Simulation summary

Crystal, Symmetry, System, Theory, Remark, γ_surf [J/m2]
vanadium chromium arsenide VCrAs2, No. 26, "(010) facet, t_film = 6.2 Å", DFT (r2SCAN), -, 2.27
PbSnSSe(11-20) surface, No. 160, t_film = 6.3 Å, DFT-PBEsol, -, 0.46
B2 NiAl, Pm-3m, "(110) surface, 6.1 Å film", DFT-PBEsol, -, 1.82
NbAsP(100) surface, No. 12, t_film = 4.0 Å, DFT-PBEsol, doubtful: it includes the strain energy of another functional's geometry, 1.55
Nb2V2CN3(010) surface, No. 8, t_film = 4.6 Å, PET-MAD-S 1.6 (machine-learned potential), -, 2.83
chalcopyrite CuInS2, I-42d, "(110) surface, 7.8 Å film", DFT (r2SCAN), -, 0.52
Zr3CN2(001) surface, No. 139, t_film = 13.8 Å, DFT (r2SCAN), doubtful: it includes the strain energy of another functional's geometry, 1.29
FeRu3, P63/mmc, "(0001) surface, 10.4 Å film", RPBE, doubtful: it includes the strain energy of another functional's geometry, 2.53
zirconium tantalum carbide Zr3Ta2C5, No. 166, "(100) facet, t_film = 11.2 Å", PET-OMAD-S (machine-learned potential), -, 4.34
IrCu, P-6m2, "(11-20) surface, 8.0 Å film", DFT-PBEsol, -, 2.50
tetragonal Fe2As, P4/nmm, "(100) surface, 3.7 Å film", DFT-PBE, -, 1.11
intermetallic TaNb3Mo2(11-20) surface, No. 164, t_film = 6.8 Å, SevenNet-0 (machine-learned potential), -, 2.60
Cd5SSe2Te2(11-20) surface, No. 160, t_film = 8.9 Å, Stillinger-Weber (force field), -, 0.67
tantalum pentoxide(010) surface, No. 65, t_film = 19.5 Å, DFT (r2SCAN), -, 0.79
Zn2SO(110) surface, No. 123, t_film = 4.7 Å, DFT-PBE, doubtful: it includes the strain energy of another functional's geometry, -0.17
intermetallic NiCu(001) surface, No. 12, t_film = 16.8 Å, EAM (force field), -, 2.70
TiSiO4, Cmmm, "(100) surface, 12.6 Å film", DFT-PBEsol, doubtful: it includes the strain energy of another functional's geometry, 0.95
Ta2WSi6, C222, "(001) surface, 6.5 Å film", DFT (r2SCAN), doubtful: it includes the strain energy of another functional's geometry, 2.37
Al6P3As2Sb(100) surface, No. 5, t_film = 18.0 Å, DFT-PBEsol, -, 0.86
Li2RhPtGa4, R-3m, "(10-10) surface, 6.3 Å film", DFT (r2SCAN), -, 1.15
hafnium germanate(100) surface, No. 65, t_film = 16.5 Å, DFT (r2SCAN), -, 1.15
scandium aluminum nitride Sc2AlN3, No. 164, "(10-10) facet, t_film = 5.4 Å", SevenNet-0 (machine-learned potential), -, 2.14
intermetallic YHg(110) surface, No. 221, t_film = 13.0 Å, DFT (r2SCAN), -, 0.99
intermetallic ReFe3(0001) surface, No. 194, t_film = 10.0 Å, SevenNet-l3i5 (machine-learned potential), -, 2.54